First-principles data

crystal & symmetry & case & method & calculated smallest direct gap [eV] & median energy of the optical transitions [eV] & energy relative to the unstrained cell [meV/atom] & mean in-plane stress, positive in tension [GPa] \\
\hline
CuPN$_{2}$ & I-42d & (001) biaxial strain, ε = -2.4% & HSE06 hybrid DFT & 3.766 & 10.25 & 10.45 & -7.290 \\